First-principles data

[PET-OMat-S (machine-learned potential)] MgZn4S3Te2 (I-4m2): E_f = -0.70 eV/atom
[GLLB-SC] chalcopyrite zinc silicon nitride: electron effective mass m* = 0.33 m0
[r2SCAN meta-GGA] ordered Al0.25In0.75P (#215): frequency of the lowest Γ-point optical mode (negative values denote imaginary frequencies) = 70.06 cm⁻¹, relative permittivity ε_r (electronic contribution, averaged over directions) = 8.924, polarization-averaged long-wavelength refractive index = 2.987, n_e − n_o = 0.000
[PBEsol+SOC] Rh3NiGa2 (P-3m1): magnetic moment per atom = 0.20 μB per atom
[r2SCAN meta-GGA] Cu2Hg2Sc2TeS5 (P1): E_f = -0.90 eV/atom
[HSE06 hybrid DFT] TaAu (P4/nmm), +2.4% uniaxial strain along [100], other dimensions held: DOS within ~0.2 eV of E_F = 0.624 states/eV per atom, ⟨v_F⟩ = 5.258 10⁵ m/s, strain energy per atom = 8.637 meV atom⁻¹, applied uniaxial stress (σ > 0 for tension) = 5.057 GPa
[B1WC] aluminum monoselenide (#12): calculated smallest valence-to-conduction band gap at the same k-point = 2.899 eV
[mBEEF] Na1 Se1 Te1 Y1 (#160): volume per atom = 28.6 Å^3/atom
[DFT (PBEsol)] Cd2 S1 Se3 Zn2 (#156) (remark: without LO-TO splitting): ω_max(Γ) = 310 cm⁻¹
[MACE-MPA-0+D3(BJ) (machine-learned potential)] BeZn3O4 (beryllium zinc oxide) (#115): K_0 = 146 GPa
[AM05] TiTaRu4Al2 intermetallic (#123): volume per atom = 14.0 Å^3/atom
[PET-OMat-S (machine-learned potential)] Ag1 Au1 Ga4 In2 La2 (#5), -0.8% biaxial strain in the (001) plane: frequency of the lowest Γ-point optical mode (negative values denote imaginary frequencies) = 37.99 cm⁻¹
[DFT (PBEsol)] InGa3P2Sb2 (Pm), -4.5% uniaxial strain along [100]: DOS within ~0.2 eV of E_F = 0.082 states/eV per atom, strain energy per atom = 19.59 meV atom⁻¹, applied uniaxial stress (σ > 0 for tension) = -5.466 GPa
[optB88-vdW] CrWCu8 intermetallic (#10): volume per atom = 12.4 Å^3/atom
[DFT (PBEsol)] HfCu2Al (P63/mmc), on the lattice of TiCu2Al: electrical resistivity at 300 K = 18.1 μΩ-cm
[DFT (PBEsol)] BaIrPdO6 (P312) (remark: doubtful: two programs disagree under PBEsol): DOS within ~0.2 eV of E_F = 0.483 states/eV per atom